DFT results

a-Si3N4 surface bearing 4.3 NH2 groups and 4.3 NH groups per nm², reaction N-H* + Hf(OiPr)4 → N-Hf(OiPr)3* + iPrOH (Hf(OiPr)4 = tetraisopropoxohafnium), 2.33 nm² cell by HSE06-D3(BJ)//r²SCAN+rVV10 (remark: r2SCAN+rVV10 missed its lab check on barriers; its edge-sharing tetrahedra may be unusually reactive; one patch of a glass that a learned potential made; the slab has a lower form) -> activation energy Ea referenced to the adsorbed state 0.93 eV, ΔE‡ relative to the separated reactants -1.22 eV
adsorbate-free AlN(10-10), etch step CHF3(g) → CF2 (near the surface, with no covalent bond to it) + F (on 1 Al) + H (on 1 N) (CHF3 breaking its C-F bond), 0.93 nm² cell by RPBE//r²SCAN+rVV10 (remark: not checked against measurements) -> forward barrier from the adsorbed state 0.18 eV, saddle-point energy relative to the separated-reactant asymptote 0.16 eV, Ea,rev 1.04 eV